{"compound": "low-density non-crystalline InGaZnO4 (mass density 5.53 g/cm³)", "system": "O atom (bonded to 2 In and 2 Ga at 1.88 to 2.34 Å), defect-free, quenched sample 3", "method": "r2SCAN", "remark": "such values missed their lab check; a learned potential made the glass; the sign means little, as η is near 1", "C_Q(¹⁷O) [MHz]": 1.65, "quadrupolar asymmetry parameter η_Q": 0.98}
{"compound": "Be–Zn pair (neutral atoms, isolated)", "system": "lowest electronic state found, relative to the separate atoms", "method": "scalar-relativistic PBE0", "remark": "not checked against measurements", "potential energy of interaction with the atoms 0.35 Å apart [eV]": 682.0, "potential energy of interaction with the atoms 0.4 Å apart [eV]": 492.0, "potential energy of interaction with the atoms 0.45 Å apart [eV]": 364.7, "potential energy of interaction with the atoms 0.5 Å apart [eV]": 273.4, "potential energy of interaction with the atoms 0.6 Å apart [eV]": 155.5, "potential energy of interaction with the atoms 0.7 Å apart [eV]": 90.75}
{"compound": "Al-doped HfO2/SiO2 gate stack on Si(001)", "system": "O atom (bonded to 2 Si at 1.62 to 1.63 Å with an angle of 143°; 3.3 Å from the defect's centre; 1.0 Å into the amorphous SiO2 from the Si/SiO2 interface at the channel's lower face) at a Si dangling bond (backed by three Si) (charge +1; 1.0 Å into the Si from the Si/SiO2 interface at the channel's lower face) in a stack", "method": "r²SCAN ΔSCF on HSE06 geometries", "remark": "atoms' shifts narrowly missed their lab check; one small model of the interface; a final state kept from drawing electrons into an empty level", "ΔE_B(O 1s) relative to the average inside the defect-free amorphous SiO2 on the upper channel surface [eV]": -0.67}
{"compound": "Se–Ag pair (neutral atoms, isolated)", "system": "lowest electronic state found, head-on collision, by centre-of-mass energy", "method": "scalar-relativistic PBE0", "remark": "not checked against measurements", "minimum internuclear distance at a collision energy of 1000 eV [Å]": 0.646, "minimum internuclear distance at a collision energy of 3000 eV [Å]": 0.4633}
{"compound": "aqueous reaction HF + H8O13Si8 (SMILES O[Si]12O[SiH]3O[SiH]4O[SiH]5O[SiH](O3)O[SiH](O[SiH](O5)O[SiH](O4)O1)O2) → H7FO12Si8 (SMILES F[Si]12O[SiH]3O[SiH]4O[SiH]5O[SiH](O3)O[SiH](O[SiH](O5)O[SiH](O4)O1)O2) + H2O", "system": "undissociated molecules at 1 mol/L in pure water, no explicit solvent", "method": "ωB97M-V/C-PCM//B3LYP-D4", "remark": "checked against only a few measurements", "reaction Gibbs energy Δ_rG at 25 °C [kJ/mol]": -25.4}
{"compound": "amorphous phase of In-Ga-Zn-O with 2:2:1 cation stoichiometry", "system": "O atom (bonded to 1 In and 2 Ga at 1.83 to 2.16 Å), defect-free, quenched sample 8", "method": "HSE06 on r²SCAN geometries", "remark": "such values missed their lab check; a learned potential made the glass", "C_Q(¹⁷O) [MHz]": 5.64}
{"compound": "disordered RuO2/Ru(0001) with 3.8 OH nm⁻², a stand-in for ruthenium's native oxide", "system": "reaction O-H* + Ru(tmm)(CO)3 → O-Ru(CO)3(tmm·H)* (Ru(tmm)(CO)3 = tricarbonyl(trimethylenemethane)ruthenium) at a full inhibitor layer of (dimethylamino)trimethylsilane (bound by SiMe3(NMe2) + H* → SiC3H9* + C2H7N; 2.5 per nm²), 1.57 nm² cell", "method": "rev-vdW-DF2//r²SCAN+rVV10", "remark": "not checked against measurements; a surface atom is drawn up, over an unknown barrier; its electronic state is in doubt; one patch of a glass that a learned potential made", "reaction energy to the adsorbed products, relative to the separated reactants [eV]": 0.98}
{"compound": "the gas-phase dissociative electron attachment e⁻ + AlF2Cl → AlF2⁻ + Cl", "method": "CCSD(T)//ωB97X-D3(BJ)", "remark": "not checked against measurements", "thermochemical threshold at 0 K [eV]": 3.00}